Computed values

According to r²SCAN, an In atom (bonded to 4 O and 1 H; to 5 O without the defect; 1.92 Å from the defect) at an O vacancy holding one H (charge +1; as H on metal; the missing O was bonded to 1 In, 2 Ga and 1 Zn; nearest metals Ga at 1.8 Å, Ga at 2.1 Å, In at 2.2 Å, Zn at 2.4 Å and Zn at 3.6 Å) in amorphous phase of In-Ga-Zn-O with 1:2:1 cation stoichiometry (remark: such values missed their lab check, which had only other elements; a learned potential made the glass) has a quadrupole coupling C_Q of ¹¹⁵In of 320 MHz and a field-gradient asymmetry η of 0.81.

According to r²SCAN, an In atom (bonded to 6 O at 2.10 to 2.35 Å) in amorphous In-Ga-Zn oxide (In:Ga:Zn = 2:1:1) (defect-free, quenched sample 5) (remark: such values missed their lab check, which had only other elements; a learned potential made the glass; the sign means little, as η is near 1) has a quadrupole coupling C_Q of ¹¹⁵In of 209 MHz and a field-gradient asymmetry η of 0.91.

According to r²SCAN, an In atom (bonded to 6 O; 3.23 Å from the defect) at interstitial H (charge -1; as H on metal; nearest metals Zn at 1.7 Å, Zn at 1.7 Å, Zn at 1.8 Å, Zn at 2.8 Å and In at 3.2 Å) in a-In-Zn-O (cation ratio In:Zn = 1:2) (remark: such values missed their lab check, which had only other elements; a learned potential made the glass; it may ionize in a larger cell; usually not the lowest form at this charge) has a quadrupole coupling C_Q of ¹¹⁵In of -88 MHz and a field-gradient asymmetry η of 0.28.

According to HSE06 on r²SCAN geometries, an In atom (neighbours O at 2.11, 2.13, 2.15, 2.22 and 2.27 Å; H at 1.82 Å; nearest metal Zn at 3.17 Å; 1.82 Å from the defect) at interstitial H (charge -1; as H on metal; nearest metals In at 1.8 Å, In at 2.1 Å, Zn at 2.2 Å, Zn at 2.8 Å and Ga at 3.0 Å) in amorphous phase of In-Ga-Zn-O with 4:1:1 cation stoichiometry (remark: such values missed their lab check, which had only other elements; a learned potential made the glass; the structure isn't a minimum in HSE06; usually not the lowest form at this charge) has a quadrupole coupling C_Q of ¹¹⁵In of 226 MHz and a field-gradient asymmetry η of 0.44.

According to HSE06 on r²SCAN geometries, an In atom (bonded to 5 O; to 6 O without the defect; 3.96 Å from the defect) at interstitial H (charge -1; as a hydroxyl; nearest metals Ga at 2.5 Å, In at 2.7 Å, Ga at 2.8 Å, In at 3.1 Å and Ga at 3.3 Å) in a-In-Ga-O (cation ratio In:Ga = 1:1) (remark: such values missed their lab check, which had only other elements; a learned potential made the glass; it may ionize in a larger cell; metals trap two of the electrons, and in HSE06 such forms are almost never as stable as charge +1; includes a lasting rearrangement of the glass) has a quadrupole coupling C_Q of ¹¹⁵In of 246 MHz.

At the HSE06 on r²SCAN geometries level, an In atom (bonded to 6 O; to 5 O without the defect; 2.55 Å from the defect) at interstitial H (charge -1; as a hydroxyl; nearest metals In at 2.4 Å, In at 2.5 Å, In at 2.6 Å, In at 2.8 Å and In at 3.1 Å) in amorphous In2O3 (remark: such values missed their lab check, which had only other elements; a learned potential made the glass; the structure isn't a minimum in HSE06; metals trap two of the electrons, and in HSE06 such forms are almost never as stable as charge +1; includes a lasting rearrangement of the glass; the sign means little, as η is near 1) shows a quadrupole coupling C_Q of ¹¹⁵In of 149 MHz.

According to r²SCAN, an In atom (bonded to 5 O and 1 H; to 6 O without the defect; 2.30 Å from the defect) at an O vacancy holding two H (charge +2; as one H on metal and a hydroxyl; the missing O was bonded to 3 In and 1 Zn; nearest metals Zn at 1.7 Å, In at 2.2 Å, In at 2.3 Å, In at 2.5 Å and Zn at 3.0 Å) in amorphous InGaZnO4 (remark: such values missed their lab check, which had only other elements; a learned potential made the glass) has a quadrupole coupling C_Q of ¹¹⁵In of 215 MHz and a field-gradient asymmetry η of 0.59.

At the HSE06 on r²SCAN geometries level, an In atom (bonded to 6 O at 2.08 to 2.39 Å) in amorphous phase of In-Ga-Zn-O with 4:2:3 cation stoichiometry (quenched sample no. 3, free of defects) (remark: such values missed their lab check, which had only other elements; a learned potential made the glass) shows a quadrupole coupling C_Q of ¹¹⁵In of -329 MHz.

According to LAK on r²SCAN geometries, an In atom (bonded to 6 O; to 5 O without the defect; 3.44 Å from the defect) at an O vacancy (charge 0; the missing O was bonded to 2 In and 1 Zn; nearest metals In at 1.7 Å, Zn at 1.8 Å, In at 1.9 Å, In at 3.3 Å and Zn at 3.3 Å) in amorphous phase of In-Ga-Zn-O with 3:1:1 cation stoichiometry (remark: such values missed their lab check, which had only other elements; a learned potential made the glass; it may ionize in a larger cell; includes a lasting rearrangement of the glass; the sign means little, as η is near 1) has a quadrupole coupling C_Q of ¹¹⁵In of 186 MHz.

According to HSE06 on r²SCAN geometries, an In atom (bonded to 5 O at 2.05 to 2.37 Å) in amorphous phase of In-Ga-Zn-O with 10:1:1 cation stoichiometry (quenched sample no. 3, free of defects) (remark: such values missed their lab check, which had only other elements; a learned potential made the glass) has a quadrupole coupling C_Q of ¹¹⁵In of -141 MHz.

According to LAK on r²SCAN geometries, an In atom (bonded to 5 O; to 4 O without the defect; 3.76 Å from the defect) at interstitial H (charge -1; as H on metal; nearest metals Ga at 1.6 Å, In at 2.2 Å, Zn at 3.2 Å, Zn at 3.3 Å and Zn at 3.3 Å) in amorphous phase of In-Ga-Zn-O with 3:1:2 cation stoichiometry (remark: such values missed their lab check, which had only other elements; a learned potential made the glass; usually not the lowest form at this charge) has a quadrupole coupling C_Q of ¹¹⁵In of 243 MHz.

At the HSE06 on r²SCAN geometries level, an In atom (bonded to 5 O at 2.06 to 2.55 Å) in amorphous phase of In-Ga-Zn-O with 1:3:2 cation stoichiometry (quenched sample no. 3, free of defects) (remark: such values missed their lab check, which had only other elements; a learned potential made the glass; the sign means little, as η is near 1) shows a quadrupole coupling C_Q of ¹¹⁵In of 258 MHz.

According to LAK on r²SCAN geometries, an In atom (bonded to 6 O at 2.09 to 2.52 Å) in amorphous In-Ga-Zn oxide (In:Ga:Zn = 2:1:2) (defect-free, quenched sample 4) (remark: such values missed their lab check, which had only other elements; a learned potential made the glass) has a quadrupole coupling C_Q of ¹¹⁵In of 333 MHz.

At the HSE06 on r²SCAN geometries level, an In atom (bonded to 5 O at 2.03 to 2.21 Å) in amorphous phase of In-Ga-Zn-O with 2:2:1 cation stoichiometry (quenched sample no. 6, free of defects) (remark: such values missed their lab check, which had only other elements; a learned potential made the glass) shows a quadrupole coupling C_Q of ¹¹⁵In of 351 MHz.

According to HSE06 on r²SCAN geometries, an In atom (bonded to 6 O; to 5 O without the defect; 2.55 Å from the defect) at interstitial H (charge -1; as a hydroxyl; nearest metals Zn at 2.2 Å, Zn at 2.4 Å, In at 2.6 Å, In at 2.6 Å and In at 2.7 Å) in amorphous In-Zn oxide (In:Zn = 1:1) (remark: such values missed their lab check, which had only other elements; a learned potential made the glass; metals trap two of the electrons, and in HSE06 such forms are almost never as stable as charge +1; includes a lasting rearrangement of the glass; the sign means little, as η is near 1) has a quadrupole coupling C_Q of ¹¹⁵In of 134 MHz.

According to LAK on r²SCAN geometries, an In atom (bonded to 5 O; to 6 O without the defect; 2.96 Å from the defect) at an O vacancy holding two H (charge 0; as two H on metals; the missing O was bonded to 3 In and 1 Zn; nearest metals In at 2.0 Å, In at 2.5 Å, Zn at 2.5 Å, In at 2.7 Å and In at 2.8 Å) in amorphous phase of In-Ga-Zn-O with 5:1:3 cation stoichiometry (remark: such values missed their lab check, which had only other elements; a learned potential made the glass; includes a lasting rearrangement of the glass) has a quadrupole coupling C_Q of ¹¹⁵In of 308 MHz.

At the LAK on r²SCAN geometries level, an In atom (bonded to 6 O; 3.21 Å from the defect) at interstitial H (charge +1; as a hydroxyl; nearest metals In at 2.4 Å, Zn at 2.5 Å, In at 2.6 Å, Zn at 2.9 Å and In at 3.2 Å) in a-In-Zn-O (cation ratio In:Zn = 5:1) (remark: such values missed their lab check, which had only other elements; a learned potential made the glass) shows a quadrupole coupling C_Q of ¹¹⁵In of -314 MHz.

According to LAK on r²SCAN geometries, an In atom (with a share of the trapped electrons; neighbours O at 2.22, 2.24, 2.26, 2.27, 2.30 and 2.58 Å; nearest metal In at 2.89 Å; 4.71 Å from the defect) at interstitial H (charge -1; as a hydroxyl; nearest metals Zn at 2.3 Å, In at 2.5 Å, Ga at 2.6 Å, In at 2.8 Å and In at 3.4 Å) in amorphous phase of In-Ga-Zn-O with 3:2:1 cation stoichiometry (remark: such values missed their lab check, which had only other elements; a learned potential made the glass; it may ionize in a larger cell; metals trap two of the electrons, and in HSE06 such forms are almost never as stable as charge +1) has a quadrupole coupling C_Q of ¹¹⁵In of 180 MHz and a field-gradient asymmetry η of 0.89.

According to r²SCAN, an In atom (bonded to 5 O; 3.07 Å from the defect) at interstitial H (charge -1; as a hydroxyl; nearest metals In at 2.5 Å, Zn at 2.7 Å, In at 2.8 Å, In at 2.8 Å and In at 3.1 Å) in amorphous phase of In-Ga-Zn-O with 2:1:3 cation stoichiometry (remark: such values missed their lab check, which had only other elements; a learned potential made the glass; it may ionize in a larger cell; metals trap two of the electrons, and in HSE06 such forms are almost never as stable as charge +1; includes a lasting rearrangement of the glass; the sign means little, as η is near 1) has a quadrupole coupling C_Q of ¹¹⁵In of -274 MHz and a field-gradient asymmetry η of 0.94.

At the LAK on r²SCAN geometries level, an In atom (neighbours O at 2.05, 2.06, 2.28, 2.34 and 2.55 Å; H at 1.88 Å; nearest metal In at 3.19 Å; 1.8 Å from the defect) at an O vacancy holding two H (charge +2; as one H on metal and a hydroxyl; the missing O was bonded to 3 In; nearest metals In at 1.8 Å, In at 2.2 Å, In at 2.3 Å, In at 3.7 Å and In at 3.7 Å) in a-In-Ga-O (cation ratio In:Ga = 3:1) (remark: such values missed their lab check, which had only other elements; a learned potential made the glass) shows a quadrupole coupling C_Q of ¹¹⁵In of -313 MHz and a field-gradient asymmetry η of 0.84.

At the HSE06 on r²SCAN geometries level, an In atom (bonded to 5 O; 3.82 Å from the defect) at an O vacancy (charge +2; the missing O was bonded to 3 Ga; nearest metals Ga at 1.7 Å, Ga at 2.1 Å, Ga at 2.2 Å, Ga at 2.4 Å and Ga at 3.2 Å) in a-In-Ga-O (cation ratio In:Ga = 1:5) (remark: such values missed their lab check, which had only other elements; a learned potential made the glass) shows a quadrupole coupling C_Q of ¹¹⁵In of -302 MHz.

According to r²SCAN, an In atom (bonded to 6 O; 3.66 Å from the defect) at an O vacancy (charge +2; the missing O was bonded to 2 In and 1 Ga; nearest metals Ga at 2.1 Å, In at 2.4 Å, In at 2.7 Å, Ga at 3.0 Å and Ga at 3.4 Å) in a-In-Ga-O (cation ratio In:Ga = 1:2) (remark: such values missed their lab check, which had only other elements; a learned potential made the glass) has a quadrupole coupling C_Q of ¹¹⁵In of 172 MHz and a field-gradient asymmetry η of 0.45.

At the LAK on r²SCAN geometries level, an In atom (bonded to 5 O at 2.09 to 2.19 Å) in amorphous In-Ga-Zn oxide (In:Ga:Zn = 1:1:2) (defect-free, quenched sample 5) (remark: such values missed their lab check, which had only other elements; a learned potential made the glass) shows a quadrupole coupling C_Q of ¹¹⁵In of 210 MHz.

According to LAK on r²SCAN geometries, an In atom (bonded to 5 O; 3.26 Å from the defect) at interstitial H (charge -1; as a hydroxyl; nearest metals In at 2.5 Å, Zn at 2.6 Å, In at 2.7 Å, In at 2.9 Å and In at 2.9 Å) in a-In-Zn-O (cation ratio In:Zn = 2:1) (remark: such values missed their lab check, which had only other elements; a learned potential made the glass; it may ionize in a larger cell; metals trap two of the electrons, and in HSE06 such forms are almost never as stable as charge +1; includes a lasting rearrangement of the glass) has a quadrupole coupling C_Q of ¹¹⁵In of -132 MHz.

At the HSE06 on r²SCAN geometries level, an In atom (bonded to 6 O at 2.17 to 2.24 Å) in amorphous phase of In-Ga-Zn-O with 1:3:6 cation stoichiometry (quenched sample no. 1, free of defects) (remark: such values missed their lab check, which had only other elements; a learned potential made the glass) shows a quadrupole coupling C_Q of ¹¹⁵In of 86 MHz.